Rh$_5$ZrSi (space group No. 123); DFT-r2SCAN; mean net atomic charge of Zr from Bader analysis: 1.74 e; mean net atomic charge of Rh from Bader analysis: -0.54 e; mean net atomic charge of Si from Bader analysis: 0.97 e
SnAg$_3$Sr (space group No. 8); DFT-r2SCAN; mean net atomic charge of Sr from Bader analysis: 1.45 e; mean net atomic charge of Ag from Bader analysis: -0.42 e; mean net atomic charge of Sn from Bader analysis: -0.19 e